First-principles data

Formula & Case & Functional & Remark & Result \\
\hline
the reaction chain-C6* → CCCC* + C2* on Si-terminated CoSi2(111) & chain-C6: a chain of bare carbon atoms & harmonic transition-state theory on rev-vdW-DF2 & this method missed its lab check on barriers; the surface itself rearranges & log10(k1/s⁻¹), forward step, T = 200 °C 2.2; log10(k1/s⁻¹), forward step, T = 300 °C 4.2; log10(k1/s⁻¹), forward step, T = 400 °C 5.7; common logarithm of the rate constant of the back reaction in s⁻¹ per site, at 300 °C and unit coverages 7.2 \\
Si–O bond-breaking reaction of the SiO₂ model cluster Si(OSiH₃)₂(OH)-OSiH₃ with HF and HCl in water & 3 extra explicit H2O, [preassociated etchant] = 1 M, associative mechanism & PBE0-D3(BJ)/SMD//B3LYP-D4 & this method missed its lab check & ΔG of the reactant complex vs. separated reactants (25 °C) 20.5 kJ/mol; Gibbs free energy of the first transition state (Si-F bond formation and 3 H transfers) relative to the separated reactants at 25 °C 72.5 kJ/mol; ΔG of the first intermediate (adduct) vs. separated reactants at 25 °C 40.8 kJ/mol; ΔG(separated reactants → adduct Int2) at 25 °C 50.4 kJ/mol; G(INT3, adduct) − G(separated reactants) at 25 °C 47.7 kJ/mol; G(TS4) − G(separated reactants) for Si-O cleavage at 25 °C 49.0 kJ/mol \\
wurtzite Al0.83Sc0.17N with Ga on 50% of the cation sites & stress-free, one quasi-random Ga24Al16Sc8N48 cell, single domain & DFT (LDA) & the same calculation in r2SCAN+rVV10 missed its lab check & piezoelectric strain coefficient d33 7.5 pm/V; piezoelectric strain coefficient d31 -3.2 pm/V; piezoelectric strain coefficient d15 -3.7 pm/V; effective piezoelectric coefficient d33,f of a clamped film along c 4.92 pm/V \\
a-SiO₂ slab with 4.1 surface OH per nm² & reaction O-H* + Hf(MeCp)2Me(OMe) → O-Hf(MeCp)2(OMe)* + CH4 (Hf(MeCp)2Me(OMe) = methoxo(methyl)bis(methylcyclopentadienyl)hafnium) at a full inhibitor layer of (dimethylamino)trimethylsilane (bound by SiMe3(NMe2) + H* → SiC3H9* + C2H7N; 2.8 per nm²), less one molecule per cell,, 1.45 nm² supercell & r2SCAN+rVV10 & one patch of a glass that a learned potential made; the slab has a lower form & H–C distance between the reacting atoms in the transition state 1.44 Å; Hf–O distance between the reacting atoms in the transition state 2.65 Å; O–H distance between the reacting atoms in the transition state 1.14 Å; Hf–C distance between the reacting atoms in the transition state 2.49 Å \\
H adatom on Pt(111) & - & r2SCAN+rVV10//rev-vdW-DF2 & the same calculation in rev-vdW-DF2 missed its lab check & ΔEf (vs. H₂(g)) -0.61 eV \\
the gas-phase dissociative ionization e⁻ + BHF → BF + H⁺ + 2 e⁻ & - & r2SCAN-D4//ωB97X-D3(BJ) & not checked against measurements & Eth (thermochemical, 0 K) 15.98 eV \\
Co_Ru substitution at the Σ3 (111)[11̄0] STGB in CsCl-type RuAl & solute coverage 6.49 atoms/nm² & DFT-PBEsol & the functionals differ on the solute's moment & moment on the Co solute atom 0.00 μB \\
a free-standing (100) film of 6 cation layers cut from monoclinic (P21/c) HfO2 & with 2 HCl taken up on each face per 27 Å² cell & one-shot HSE06 on r2SCAN+rVV10 orbitals and geometries & not checked against measurements; sensitive to the arrangement of H & change in ionization potential relative to the bare film (from the bulk VBM, averaged over both surfaces) 0.69 eV \\